Calculated properties

An Ag_Cu center in BaCuS3Y [Cmcm] (1 of 6 replaced) was studied in HSE12s, where its calculated widest gap near the Fermi level equals 2.283 eV and its calculated gap between filled and empty levels equals 2.283 eV.